Calculated properties

According to r2SCAN, a H_i center in Ni16Ti6Si7 G-phase has a H–host binding energy for a single guest atom of 0.79 eV, a lattice volume expansion due to a single hydrogen interstitial of 0.1 Å3 and a net cell magnetic moment change ΔM for one added H atom of 0.00 Bohr magnetons.